Calculated properties

At the r²SCAN with the RPA's correction level, awaruite (Ni3Fe) shows an average vacancy-set energy with RPA correction of 1.66 eV.
At the DFT-r2SCAN level, the (111) Be3Ta2 surface [No. 63] shows a surface energy γ of 3.18 J/m^2.
At the r²SCAN0 level, CoBe31O32 [No. 42] shows a crystallographic density Dx of 3.09 g/cm^3 and a ΔE vs. competing phases of 36 meV per atom.
At the DFT-r2SCAN level, NbTa2Ti2C5 [No. 160] shows a theoretical band gap of 0.00 eV.
At the DFT-r2SCAN level, Y2Ti3O9 [Pnma] shows an electronic contribution to the dielectric constant from r2SCAN of 5.69.
According to DFT-r2SCAN, Pd2Te [No. 62] has a crystallographic density Dx of 10.19 g/cm^3, a ΔE vs. competing phases of 102 meV per atom, an E_coh of 3.73 eV per atom and a DOS at the Fermi level of 0.54 per eV per atom.
According to r²SCAN+rVV10, TbB [No. 63] has a volume per atom of 18.3 Å3/atom.
At the the study of a defect in HSE06 (with r²SCAN's lattice and size correction) level, Fe on Si's site in BeZnSi2P4 [I-4] shows a HSE06 donor ionization energy of 1.69 eV, a HSE06 acceptor ionisation energy of the defect, measured from the top of the valence band of 0.59 eV and a deepest defect energy level above the VBM or below the CBM, whichever is closer (DFT-HSE06) of 0.59 eV.
According to DFT-r2SCAN, Mg2Pd5Pt4 [P-1] has a volume per atom of 15.2 Å3/atom.
At the DFT-r2SCAN level, the (11-23) Au2Ag3Mg surface [No. 155] shows a surface energy γ of 1.01 J/m^2.
At the DFT-r2SCAN level, Cu2AgPS4 [No. 31] shows a volume per atom of 18.4 Å3/atom.
At the r²SCAN+U level, NiMg3O4 [No. 139] shows a ΔEf of -2.61 eV per atom.
According to DFT-r2SCAN, Zn3CdPt6 [No. 11] has a γ (most stable face and termination) of 1.21 J/m^2 and a work function of the most stable termination of the lowest-energy surface of 4.77 eV.
According to DFT-r2SCAN, cesium iodate [No. 160] has a K0 of 23 GPa.
According to r²SCAN+U, WRb2F6 [No. 139] (remark: the magnetic order is undecided) has a largest local moment of 0.92 μB, a saturation magnetisation μ_0M_s of 0.14 T and an energy of the lowest non-ferromagnetic order relative to the ferromagnetic state of 0.0 meV per magnetic atom.
According to r²SCAN, against HSE06's band edges, Lu(Ti) in barium pentatitanate [No. 14] has a donor CTL below the CB minimum of 3.08 eV, an acceptor energy level EA measured from the top of the valence band of 1.20 eV and a depth ΔE of the deepest defect level from the closer of Ec and Ev of 1.20 eV.